Crystal & Symmetry & Method & Absorption cross section per particle volume (C_abs/V) for a small sphere immersed in water, 400 to 700 nm [μm²/μm³] & Absorption cross section per particle volume (C_abs/V) for a small sphere immersed in water, 700 to 1350 nm [μm²/μm³] \\
\hline
SrGa2Al2 intermetallic & I4/mmm, no. 139 & r²SCAN & 10 & 4.1 \\